{"compound": "a shorted capacitor of polar (Pca21) Hf0.5Zr0.5O2 (001) between O-ended RuO2(100) electrodes", "system": "8 cation planes thick, ordered alloy, rutile RuO2 strained to fit the film, abrupt single-domain model, polarization counted from cubic fluorite, with 1/2 O added for each outermost cation at its top interface, polarized toward the top interface", "method": "PBEsol on r²SCAN+rVV10 geometries", "remark": "not checked against measurements; the reference film became distorted at an interface; includes any change in the interface's reconstruction", "formation energy of the O-rich interface from the stoichiometric one, referenced to O2 at 0 K without correction [eV per O added]": -0.63}